First-principles data

GaInPAs [Pmm2, no. 25], +2.4% [010] uniaxial strain / SevenNet-l3i5+D3(BJ) (machine-learned potential) / atomic volume 24.4 Å3/atom
Cu3Au-type Ir3Ta, (001)-plane biaxial strain: +1.5% / vdW-DF-C09 / density of electronic states g(E) within roughly 0.2 eV on either side of the Fermi level 0.383 states/eV per atom / average band velocity magnitude at EF 6.006 10⁵ m/s / E_strain 11.85 meV atom⁻¹ / mean in-plane normal stress in the tension-positive convention 8.364 GPa
GaNaSSe, free-standing 2D crystal / DFT (PBEsol) / average distance from each atom to its closest neighbor 2.610 Å / thickness between the outermost atoms 6.375 Å / a-axis length 3.432 Å / ⟨dNN⟩ (Na site, 4-fold coordination) 2.933 Å
AlN [P-6m2, no. 187] / PBEsol+D3 / relative energy (rocksalt phase = 0) 697.0 meV atom⁻¹